Simulation summary

elementary step AlH3(N(CH3)3)(ads) → AlH3(ads) + N(CH3)3(ads) on Mo(110) bearing an I precoverage of 5.3 nm⁻², 1.12 nm² surface supercell; harmonic transition-state theory on rev-vdW-DF2 (remark: this method missed its lab check on clean surfaces' barriers; the layer rearranges into a higher form than its reference, and a lower one may exist; no saddle, and the path may rise further; may be too fast, as any rise to the separated fragments isn't counted); log10 of the reaction probability per collision from the gas (300 °C, if the layer doesn't block it) 0.0
CH3OH(a) → CH2OH(a) + H(a) on Ru(10-15) precovered with 1.2 2,3-dimethylbutadiene/nm², 1.69 nm² cell, dmbd: 2,3-dimethylbutadiene; harmonic transition-state theory on RPBE//rev-vdW-DF2 (remark: any barrier to entering the layer is left out); log10 of the reaction probability per collision from the gas (300 °C, if the layer doesn't block it) -6.1